Task: estimate the LDA result for Ga8P2As4BiSb (I-42m, No. 121) (remark: doubtful: it includes the strain energy of another functional's geometry).
Answer: energy of mixing from Ga4PAs2Sb and Ga4PAs2Bi in the P-4m2 structure 0.590 meV/atom